DFT results

[r²SCAN+rVV10] CuGa3P2Se2 [P-4m2]: density ρ = 4.91 g/cm3, E_compound − E_competing phases = 8 meV/atom, cohesive energy E_c = 3.74 eV atom⁻¹
[r²SCAN] HfW7 intermetallic [P4/mmm]: density ρ = 18.60 g/cm3, E_compound − E_competing phases = 67 meV/atom, cohesive energy E_c = 7.76 eV atom⁻¹, density of states at the Fermi level = 0.37 per eV per atom
[r²SCAN+rVV10] silver(I) cyanide [R3m]: density ρ = 4.43 g/cm3, E_compound − E_competing phases = 507 meV/atom, cohesive energy E_c = 4.73 eV atom⁻¹ [experiment: density 3.95 g/cm³ (given as specific gravity)]
[GGA-PBEsol] barium niobium oxide (Ba5Nb3O13) [P63/m]: density ρ = 4.95 g/cm3, E_compound − E_competing phases = 97 meV/atom
[r²SCAN+U] lanthanum bismuth nickel oxide (LaBi3Ni4O12) [P1]: density ρ = 8.38 g/cm3, E_compound − E_competing phases = 36 meV/atom
[r²SCAN] nickel palladium silicide (Ni2PdSi4) [R-3m]: density ρ = 5.88 g/cm3, E_compound − E_competing phases = 23 meV/atom, cohesive energy E_c = 5.00 eV atom⁻¹, density of states at the Fermi level = 0.24 per eV per atom
[r²SCAN] barium hafnium oxide (Ba4Hf3O10) [I4/mmm]: density ρ = 7.87 g/cm3, E_compound − E_competing phases = 0 meV/atom, cohesive energy E_c = 6.85 eV atom⁻¹
[optB86b-vdW] BiAsTe3 [R3m]: density ρ = 7.09 g/cm3, E_compound − E_competing phases = 20 meV/atom
[r²SCAN] rock salt lanthanum monoxide: density ρ = 7.54 g/cm3, E_compound − E_competing phases = 13 meV/atom, cohesive energy E_c = 6.44 eV atom⁻¹, density of states at the Fermi level = 0.52 per eV per atom
[r²SCAN] Fe7Ge3 [C2/m]: density ρ = 8.05 g/cm3, E_compound − E_competing phases = 61 meV/atom, cohesive energy E_c = 4.44 eV atom⁻¹, density of states at the Fermi level = 0.51 per eV per atom
[r²SCAN] dysprosium aluminum germanide (DyAl2Ge2) [P-3m1]: density ρ = 5.84 g/cm3, E_compound − E_competing phases = -47 meV/atom, density of states at the Fermi level = 0.28 per eV per atom
[r²SCAN] O6RbScSe2 [P63mc]: density ρ = 3.80 g/cm3, E_compound − E_competing phases = -55 meV/atom, cohesive energy E_c = 4.58 eV atom⁻¹